crystal	method	remark	result	lab value
film of crystalline TaAlN₂ on a-ZrO₂, interfacial oxygen 2 nm⁻²	r2SCAN with HSE06 band edges	a learned potential made the glass; doubtful	p-type Schottky barrier 3.941 eV	-
Y3Cd on amorphous ZrO2	r2SCAN with HSE06 band edges	a learned potential made the glass; doubtful	p-type Schottky barrier 4.288 eV	-
largely disordered MgRe on amorphous HfO2	r2SCAN with HSE06 band edges	a learned potential made the glass; doubtful	p-type Schottky barrier 4.376 eV	-
LaGa₂(0001) on a BiF₃(100) substrate	r2SCAN+rVV10 with HSE06 band edges	this method failed a lab check: a barrier's change between two metals on one substrate	p-type Schottky barrier 4.50 eV	-
amorphous SmYO3 on GaN	r2SCAN with hybrid band edges	a learned potential made the glass; 4f levels left out	valence band offset E_v(semiconductor) − E_v(insulator) 1.158 eV	-
film of largely disordered Ca₃Zr on a-HfSiO₄, interfacial oxygen 4.5 nm⁻²	r2SCAN with HSE06 band edges	a learned potential made the glass; doubtful	p-type Schottky barrier 5.045 eV	-
a-SiO₂/GaN(101̄0) interface	r2SCAN with dielectric-dependent hybrid r2SCAN band edges	a learned potential made the glass; not checked against measurements	valence band offset E_v(semiconductor) − E_v(insulator) 2.61 eV; internal photoemission threshold 7.06 eV	the interface of GaN with SiO2: valence band offset 2.4 eV (GaN's edge is the higher, ALD film, XPS)
film of crystalline Nb₃Ru on a-ZrO₂, interfacial oxygen 4.5 nm⁻²	r2SCAN with HSE06 band edges	a learned potential made the glass; doubtful	p-type Schottky barrier 3.769 eV	-
crystalline RuTa on amorphous Al2O3 with 2 O/nm² between them	r2SCAN with HSE06 band edges	a learned potential made the glass; doubtful	p-type Schottky barrier 4.06 eV	-
film of HfPd on a-Al₂O₃	r2SCAN with HSE06 band edges	a learned potential made the glass; doubtful	p-type Schottky barrier 4.559 eV	-
film of largely disordered Ni₃Cd on a-Al₂O₃, interfacial oxygen 2 nm⁻²	r2SCAN with HSE06 band edges	a learned potential made the glass; doubtful	p-type Schottky barrier 3.973 eV	-
a-Al₀.₆Dy₀.₄O₁.₅/4H-SiC interface	r2SCAN with hybrid band edges	a learned potential made the glass; 4f levels left out	valence band offset E_v(semiconductor) − E_v(insulator) 2.567 eV	-
crystalline VC on amorphous ZrO2 with 7 O/nm² between them	r2SCAN with HSE06 band edges	a learned potential made the glass; doubtful	p-type Schottky barrier 3.646 eV	-
amorphous La0.9Ga0.1O1.5 on GaN	r2SCAN with hybrid band edges	a learned potential made the glass	valence band offset E_v(semiconductor) − E_v(insulator) 0.337 eV	-
film of Zn₃Hf on a-SiO₂	r2SCAN with HSE06 band edges	a learned potential made the glass; doubtful	p-type Schottky barrier 5.35 eV	-
film of crystalline Ti₃HfN₄ on a-ZrO₂, interfacial oxygen 7 nm⁻²	r2SCAN with HSE06 band edges	a learned potential made the glass; doubtful	p-type Schottky barrier 2.955 eV	-
AlMo on amorphous ZrO2	r2SCAN with HSE06 band edges	a learned potential made the glass; doubtful	p-type Schottky barrier 4.138 eV	-
film of Al₃W on a-SiO₂	r2SCAN with HSE06 band edges	a learned potential made the glass; doubtful	p-type Schottky barrier 5.232 eV	-
amorphous Al0.5Dy0.5O1.09N0.27 on 4H-SiC	r2SCAN with hybrid band edges	a learned potential made the glass; 4f levels left out	valence band offset E_v(semiconductor) − E_v(insulator) 1.508 eV	-
crystalline V on amorphous ZrO2 with 2 O/nm² between them	r2SCAN with HSE06 band edges	a learned potential made the glass; doubtful	p-type Schottky barrier 4.244 eV	-
film of crystalline MoN on a-HfSiO₄, interfacial oxygen 7 nm⁻²	r2SCAN with HSE06 band edges	a learned potential made the glass; doubtful	p-type Schottky barrier 2.995 eV	-
Hf3Mo on amorphous ZrO2	r2SCAN with HSE06 band edges	a learned potential made the glass; doubtful	p-type Schottky barrier 4.245 eV	-
film of Zn₃Y on a-SiO₂	r2SCAN with HSE06 band edges	a learned potential made the glass; doubtful	p-type Schottky barrier 5.663 eV	-
film of crystalline IrPt on a-Al₂O₃	r2SCAN with HSE06 band edges	a learned potential made the glass; doubtful	p-type Schottky barrier 3.068 eV	-
Zn3Mn on amorphous ZrO2	r2SCAN with HSE06 band edges	a learned potential made the glass; doubtful	p-type Schottky barrier 4.095 eV	-
a-Ga₀.₉Si₀.₁O₁.₁₃N₀.₂₈/GaN interface	r2SCAN with hybrid band edges	a learned potential made the glass	valence band offset E_v(semiconductor) − E_v(insulator) 0.393 eV	-
film of largely disordered AlCd on a-ZrO₂, interfacial oxygen 7 nm⁻²	r2SCAN with HSE06 band edges	a learned potential made the glass; doubtful	p-type Schottky barrier 4.02 eV	-
a-LuYO₃/4H-SiC interface	r2SCAN with hybrid band edges	a learned potential made the glass	valence band offset E_v(semiconductor) − E_v(insulator) 2.638 eV	-
film of CrRu on a-Al₂O₃	r2SCAN with HSE06 band edges	a learned potential made the glass; doubtful	p-type Schottky barrier 4.14 eV	-
a-Si₀.₉Ga₀.₁O₁.₆₇N₀.₁₉/4H-SiC interface	r2SCAN with hybrid band edges	a learned potential made the glass	valence band offset E_v(semiconductor) − E_v(insulator) 2.743 eV	-
AuAl₂(111)/monolayer Bi₂Se₃	r2SCAN+rVV10 with HSE06 band edges	this method failed a lab check: a barrier's change between two contacts, against spectra	p-type Schottky barrier 1.953 eV	-
monolayer Bi2Se3 on Ni(100)	r2SCAN+rVV10 with HSE06 band edges	the sheet didn't stay whole; this method failed a lab check: a barrier's change between two contacts, against spectra	p-type Schottky barrier 1.507 eV	-